Simulation summary

| formula | symmetry | functional | result |
|---|---|---|---|
| Hf4BN2 | Cmcm | r2SCAN | unscreened plasma energy of the conduction electrons 3.20 eV; minimum unscreened plasma energy over polarizations 2.80 eV; lowest plasmon energy 19.84 eV; −Re(ε)/Im(ε) at a wavelength of 633 nm 0.06; solar absorptance of an opaque sample 47 %; daylight transmittance of a 10 nm film 33 % |
| LaCoGa2 | Cmcm | r2SCAN | unscreened plasma energy of the conduction electrons 3.65 eV; lowest plasmon energy 13.76 eV; solar absorptance of an opaque sample 43 %; daylight transmittance of a 10 nm film 23 %; energy width ΔE of the hyperbolic window 0.00 eV; avg. Im ε_inter for λ from 800 to 2500 nm 36 |
| TaMo5 | Cmmm | r2SCAN | unscreened plasma energy of the conduction electrons 7.48 eV; minimum unscreened plasma energy over polarizations 7.37 eV; lowest plasmon energy 11.04 eV; solar absorptance of an opaque sample 34 %; daylight transmittance of a 10 nm film 15 %; energy width ΔE of the hyperbolic window 0.00 eV |
| Nb₂PTi | Cmcm, No. 63 | r2SCAN | unscreened plasma energy of the conduction electrons 3.60 eV; minimum unscreened plasma energy over polarizations 3.52 eV; lowest plasmon energy 20.29 eV; solar absorptance of an opaque sample 43 %; daylight transmittance of a 10 nm film 18 %; energy width ΔE of the hyperbolic window 0.00 eV |
| Au₂In₄Sr | Cmmm, No. 65 | r2SCAN | unscreened plasma energy of the conduction electrons 5.96 eV; minimum unscreened plasma energy over polarizations 4.37 eV; lowest plasmon energy 11.01 eV; −Re(ε)/Im(ε) at a wavelength of 633 nm 0.90; solar absorptance of an opaque sample 23 %; daylight transmittance of a 10 nm film 17 % |
| Ag₇ScZn₅ | Imm2, No. 44 | r2SCAN | unscreened plasma energy of the conduction electrons 5.12 eV; minimum unscreened plasma energy over polarizations 4.85 eV; lowest plasmon energy 7.80 eV; −Re(ε)/Im(ε) at a wavelength of 633 nm 1.2; solar absorptance of an opaque sample 26 %; daylight transmittance of a 10 nm film 31 % |
| Pt₂Sb₂Sr | C2/m, No. 12 | r2SCAN | unscreened plasma energy of the conduction electrons 4.58 eV; minimum unscreened plasma energy over polarizations 4.47 eV; lowest plasmon energy 12.90 eV; solar absorptance of an opaque sample 47 %; daylight transmittance of a 10 nm film 32 %; energy width ΔE of the hyperbolic window 0.00 eV |
| InNi₂Sn₄Y₄ | C2/m, No. 12 | r2SCAN | unscreened plasma energy of the conduction electrons 2.48 eV; minimum unscreened plasma energy over polarizations 1.94 eV; lowest plasmon energy 13.80 eV; solar absorptance of an opaque sample 48 %; daylight transmittance of a 10 nm film 24 %; energy width ΔE of the hyperbolic window 0.00 eV |